Simulation summary

With r2SCAN meta-GGA, we obtain for hexagonal SiC (P6<sub>3</sub>mc, #186) (4H phase, stretched in the [2-1-10] direction, transverse and shear stresses relaxed) an interatomic distance of the most elongated Si-C neighbor pair at 12.5% strain in tension of 2.008 Å, an interatomic distance of the most elongated Si-C neighbor pair at 15% strain in tension of 2.035 Å, an interatomic distance of the most elongated Si-C neighbor pair at 17.5% strain in tension of 2.064 Å, an interatomic distance of the most elongated Si-C neighbor pair at 20% strain in tension of 2.093 Å, an interatomic distance of the most elongated Si-C neighbor pair at 22.5% strain in tension of 2.123 Å and an interatomic distance of the most elongated Si-C neighbor pair at 25% strain in tension of 2.152 Å.